Simulation summary

Formula  System  Theory  Remark  Sole stable charge state within the In$_{0.5}$Ga$_{0.5}$As band gap [e]
Ga dangling bond (backed by two As and one O) with added SH near the interface of Al2O3 on cation-terminated In0.5Ga0.5As(001)  0.4 Å deep in In$_{0.5}$Ga$_{0.5}$As, from interface 1 at its cation-terminated top (001) face bordering Al$_2$O$_3$  DFT (r2SCAN)  one site in one model; shallow levels aren't counted; a lower structure may be missing  0.00